Calculated properties

DD-RSH-CAM gives a B atom occupying an O lattice site (B_O) in Dy2O3 in Ia-3, cubic (remark: a further charge may be stable) a highest stable charge of 5 e and a lowest stable charge of -3 e. transition-state theory on ωB97M-V//r2SCAN+rVV10 gives the reaction N-[C3H7Cl2Si]* + Ru(EtCp)2 → N-Ru(EtCp)* + [C3H7Cl2Si]EtCp (Ru(EtCp)2 = bis(ethylcyclopentadienyl)ruthenium) at a full inhibitor layer of trichloro(propyl)silane (bound by Si(nPr)Cl3 + H* → SiC3H7Cl2* + HCl; 2.6 per nm²), less one molecule per cell, on non-crystalline Si3N4 with 4.3 surface NH2 and 4.3 surface NH per square nanometer (1.16 nm² cell, gas at 10 Pa) (remark: not checked against measurements; a spectator ligand has slipped on or left its metal; from a constrained structure, not a true saddle; its edge-sharing tetrahedra may be unusually reactive; one patch of a glass that a learned potential made; the separated products may be too high; the slab has a lower form; with estimated vibrations) a log10 of the net rate per site in s⁻¹, ignoring competing reactions (150 °C) of -40.7, a log10 of the net rate per site in s⁻¹, ignoring competing reactions (250 °C) of -33.2 and a log10 of the net rate per site in s⁻¹, ignoring competing reactions (350 °C) of -28.1. r2SCAN ΔSCF predicts that an Al–N defect pair (Al_Si–N_Si) in Si (charge 0, atom: Si with 1 N at 1.97 Å and 3 Si at 2.39 to 2.42 Å, 2.0 Å from the defect) (remark: such values missed their lab check; one k-point can split like atoms by about 0.3 eV; the frozen core may make Si's shifts 10 to 20% too large) has a core-level Si 2p binding-energy shift (relative to the perfect crystal) of 1.19 eV, an initial-state part of the Si 2p shift (relative to the perfect crystal) of 1.18 eV and a final-state (screening) part of the Si 2p shift (relative to the perfect crystal) of 0.01 eV. LDA predicts that B-doped wurtzite Al0.67Sc0.33N with B on 8.33% of cation sites ((0001) film at +1% biaxial strain, one quasi-random Al28Sc16B4N48 cell) (remark: the same calculation in r2SCAN+rVV10 missed its lab check) has an optical permittivity perpendicular to c of 5.57 and an optical permittivity along c of 5.92.